Compound & Symmetry & Case & measured & Theory & Remark & Result \\
\hline
2H-AlAuO₂ & No. 194 & (112̄0) surface, 7.3 Å film & - & HSE06@PBE & - & electron affinity 3.65 eV \\
perovskite F₃KNi & - & Sr incorporated on the K sublattice, 1 in 6 & undoped F3KNi (cubic perovskite, Pm-3m): band gap 6.2 eV (approximate value) & DFT-PBEsol & - & calculated widest gap near the Fermi level 1.205 eV; calculated gap between filled and empty levels 0.000 eV \\
ordered Hf₀.₅Zr₀.₅N & No. 129 & Sn incorporated on the Hf sublattice (site 1 of 2), 25% Sn & - & DFT-PBEsol & - & density of states within about 0.4 eV of the Fermi level 0.274 states/eV per atom \\
Li₂O₆SbTa & No. 148 & (112̄0) surface, 10.4 Å film & - & HSE06@PBE & - & calculated smallest direct gap 3.964 eV \\
ordered Zr₀.₅Ti₀.₅N & No. 166 & (112̄0) surface, 7.8 Å film & - & DFT-PBE & doubtful & density of states within about 0.2 eV of the Fermi level 0.499 states/eV per atom \\
tetragonal O₂Zr & - & Sc incorporated on the Zr sublattice, 1 in 8 & - & DFT-r2SCAN & - & net spin moment of the cell 1 μB; largest spin moment on one atom 0.079 μB \\
CCdSeZr & No. 156 & (112̄0) surface, 8.0 Å film & - & PW91 & - & electron affinity 3.80 eV \\
OSW & No. 65 & (100) surface, 6.9 Å film & - & PW91 & - & work function 5.07 eV \\
ordered InP₀.₄As₀.₆ & No. 160 & (112̄0) surface, 8.5 Å film & - & DFT-PBEsol & - & surface energy 0.58 J/m² \\
AlBNP & P-6m2 & Sn substituting for Al, 25% Sn & - & PBE+D3 & - & calculated gap between filled and empty levels 0.000 eV \\
IrNiSi₂ & No. 25 & - & - & DFT (LDA) & doubtful: it includes the strain energy of another functional's geometry & formation energy -0.60 eV per atom \\
BaAgO2 & - & (001) film, about 9 Å thick (on the ordered crystal's own axes), with K for the outermost Ba & - & DFT-PBE & - & mean distance to the nearest neighbour 2.191 Å; height between the outermost atoms 6.750 Å; distance from a replaced site to the nearest atom of the rest of the film 2.745 Å \\